{"formula": "InGaZnO4 in a low-density amorphous state at 4.75 g/cm³", "case": "Ga atom (bonded to 4 O; 3.33 Å from the defect) at an O vacancy (charge +2; the missing O was bonded to 1 In, 1 Ga and 1 Zn; nearest metals Zn at 1.9 Å, In at 2.2 Å, Ga at 2.5 Å, Ga at 3.2 Å and Ga at 3.3 Å)", "xc": "HSE06 on r2SCAN geometries", "remark": "such values missed their lab check; a learned potential made the glass", "NQCC C_Q for Ga-71 [MHz]": 30.2}
{"formula": "amorphous SiO2 surface bearing 4.1 OH groups per nm²", "case": "reaction [C4H12NSi]* + Mo(PhEt)2 → [C4H12NSi]Mo(PhEt)* + PhEt (Mo(PhEt)2 = bis(ethylbenzene)molybdenum) at a full inhibitor layer of bis(dimethylamino)dimethylsilane (bound by SiMe2(NMe2)2 + H* → SiC4H12N* + C2H7N; 2.1 per nm²), 1.45 nm² cell, gas at 10 Pa", "xc": "transition-state theory on r2SCAN+rVV10", "remark": "not checked against measurements; from a constrained structure, not a true saddle; one patch of a glass that a learned potential made; the slab has a lower form; with estimated vibrations", "log10 of net reaction events per site per second at 150 °C, disregarding competing reactions": -18.8, "log10 of net reaction events per site per second at 250 °C, disregarding competing reactions": -15.1, "log10 of net reaction events per site per second at 350 °C, disregarding competing reactions": -12.7}